Simulation summary

| Crystal | Symmetry | Functional | G_H [GPa] | Young's modulus (Voigt–Reuss–Hill average) [GPa] | Elastic modulus C11 [GPa] | Elastic modulus C12 [GPa] | Elastic modulus C13 [GPa] |
|---|---|---|---|---|---|---|---|
| rhombohedral TlSbTe2 | R3m | r²SCAN | 15.56 | 39.73 | 52.16 | 19.64 | 19.18 |